Crystal & Symmetry & Theory & Result \\
\hline
Sc$_3$Mn$_2$PdGe$_3$ & Amm2, No. 38 & DFT (r2SCAN) & occupation n_4s per Ge atom 1.4; occupied Ge 4s band center relative to the Fermi level -9.32 eV; occupation n_4p per Ge atom 3.5; occupied Ge 4p band center relative to the Fermi level -3.10 eV \\
C6H6CoNO3P & P-1 & r2SCAN+rVV10 shifted to the HSE06 gap & E$_{onset}$ (direct absorption, α = 1/μm) 4.05 eV; calculated absorption onset energy minus bandgap 0.09 eV; E$_{onset}$ (direct absorption, α = 10/μm) 4.19 eV; α$_{direct}$ at λ = 589 nm 0.00 per μm; ideal solar cell efficiency η (thickness L = 0.5 μm, direct absorption) 0.0 % \\
TlMnCrO6 & C2 & r2SCAN+U & occupation n_6s per Tl atom 0.8; occupied Tl 6s band centre relative to the VBM -5.95 eV; occupation n_6p per Tl atom 0.6; occupied Tl 6p band centre relative to the VBM -4.09 eV; occupation n_3d per Mn atom 4.8; occupied Mn 3d band centre relative to the VBM -4.24 eV \\
Sr$_2$Ru$_7$O$_{18}$ & P-1, No. 2 & hybrid DFT (HSE06) & smallest eigenvalue of the electron effective-mass tensor 3.5 m_0; largest eigenvalue of the electron effective-mass tensor 6.5 m_0; electron density-of-states effective mass 5.3 m_0; conduction band effective density of states N$_c$ at 300 K 3.1e+20 cm⁻³; effective hole mass 7.6 m_0; hole effective mass along the lightest direction 3.5 m_0 \\